arsenic monosulfide (AsS) (space group P212121), S_i[0], 32-atom simulation cell, As-rich chemical potentials by r2SCAN+D3(BJ) (remark: doubtful: it includes the strain energy of another functional's geometry) -> E_f 0.02 eV